## molybdenum substituted for nickel at the (101) twin boundary in MnP-structured NiSi, with 0.99 solute atoms per square nanometre
r²SCAN + Landauer transport results
remark: this method missed its lab check on pure metals' clean boundaries; a lower structure may exist; what a magnetic solute adds depends strongly on the functional; the functionals differ on the solute's moment; may not be converged
Δγ$_{GB}$ (specific resistance change from the clean GB): 0.15 fΩ m²
RA: 1.83 fΩ m²
mean reflection coefficient for electrons: 53.3 %
ballistic Landauer conductance per unit area: 0.2914 ×10¹⁵ S/m²

## Co at the Σ7 (321)[-111] symmetric tilt grain boundary in fcc Ir, substituting for Ir, 1.21 solute atoms per nm²
LDA + Landauer transport results
remark: the same calculation in r2SCAN missed its lab check on pure metals' clean boundaries; what a magnetic solute adds depends strongly on the functional; may not be converged
Δγ$_{GB}$ (specific resistance change from the clean GB): 0.023 fΩ m²
RA: 0.737 fΩ m²
mean reflection coefficient for electrons: 59.9 %
ballistic Landauer conductance per unit area: 0.8124 ×10¹⁵ S/m²

## Ag at the Σ5 (310)[001] symmetric tilt grain boundary in bcc W, substituting for W, 1.26 solute atoms per nm²
LAK + Landauer transport results
remark: the same calculation in r2SCAN missed its lab check on pure metals' clean boundaries; may not be converged
Δγ$_{GB}$ (specific resistance change from the clean GB): 0.35 fΩ m²
RA: 1.64 fΩ m²
mean reflection coefficient for electrons: 55.6 %
ballistic Landauer conductance per unit area: 0.3394 ×10¹⁵ S/m²

## Cl at a (11$\bar{2}$3)[1$\bar{1}$00] STGB in hcp Ru, dopant on Ru site, 1.21 dopant atoms/nm²
r²SCAN + Landauer transport results
remark: this method missed its lab check on pure metals' clean boundaries; may not be converged
Δγ$_{GB}$ (specific resistance change from the clean GB): 0.028 fΩ m²
RA: 0.678 fΩ m²
mean reflection coefficient for electrons: 54.2 %
ballistic Landauer conductance per unit area: 0.7991 ×10¹⁵ S/m²

## Ti substituting for Al at the Σ5 (210)[001] symmetric tilt grain boundary in CsCl-type NiAl, 1.36 solute atoms per nm²
LAK + Landauer transport results
remark: the same calculation in r2SCAN missed its lab check on pure metals' clean boundaries; may not be converged
Δγ$_{GB}$ (specific resistance change from the clean GB): 0.102 fΩ m²
RA: 0.954 fΩ m²
mean reflection coefficient for electrons: 49.2 %
ballistic Landauer conductance per unit area: 0.5155 ×10¹⁵ S/m²

## Ti substituting for Cu at the Σ5 (310)[001] symmetric tilt grain boundary in θ-CuAl2, with 1.1 solute atoms per square nanometre
r²SCAN + Landauer transport results
remark: this method missed its lab check on pure metals' clean boundaries; may include another fault beside the boundary; a lower, rearranged form isn't counted; may not be converged
Δγ$_{GB}$ (specific resistance change from the clean GB): 0.265 fΩ m²
RA: 0.767 fΩ m²
mean reflection coefficient for electrons: 41.5 %
ballistic Landauer conductance per unit area: 0.5412 ×10¹⁵ S/m²

## ruthenium at a Σ7 (321)[$\bar{1}$11] symmetrical tilt grain boundary in face-centered cubic rhodium, dopant on Rh site, 3.7 dopant atoms/nm²
LAK + Landauer transport results
remark: the same calculation in r2SCAN missed its lab check on pure metals' clean boundaries; may not be converged
Δγ$_{GB}$ (specific resistance change from the clean GB): 0.040 fΩ m²
RA: 0.535 fΩ m²
mean reflection coefficient for electrons: 55.4 %
ballistic Landauer conductance per unit area: 1.036 ×10¹⁵ S/m²

## Cu at the Σ11 (113)[1-10] symmetric tilt grain boundary in bcc Mo, substituting for Mo, 1.01 solute atoms per nm²
LAK + Landauer transport results
remark: the same calculation in r2SCAN missed its lab check on pure metals' clean boundaries; may not be converged
Δγ$_{GB}$ (specific resistance change from the clean GB): 0.039 fΩ m²
RA: 0.949 fΩ m²
mean reflection coefficient for electrons: 52.7 %
ballistic Landauer conductance per unit area: 0.5557 ×10¹⁵ S/m²

## Ni in the core of the Σ13 (510)[001] STGB in FCC Cu, dopant on Cu site, 3.07 dopant atoms/nm²
r²SCAN + Landauer transport results
remark: this method missed its lab check on pure metals' clean boundaries; the solute hardly binds there; the solute's site lies off the boundary plane; may not be converged
Δγ$_{GB}$ (specific resistance change from the clean GB): 0.058 fΩ m²
RA: 0.170 fΩ m²
mean reflection coefficient for electrons: 16.1 %
ballistic Landauer conductance per unit area: 0.9477 ×10¹⁵ S/m²

## W_Sc at the Σ3 (112)[1$\bar{1}$0] STGB in L1₂ Al$_3$Sc, with 1.22 solute atoms per square nanometre
PBEsol + Landauer transport results
remark: the same calculation in r2SCAN missed its lab check on pure metals' clean boundaries; may not be converged
Δγ$_{GB}$ (specific resistance change from the clean GB): 0.25 fΩ m²
RA: 1.99 fΩ m²
mean reflection coefficient for electrons: 52.9 %
ballistic Landauer conductance per unit area: 0.2662 ×10¹⁵ S/m²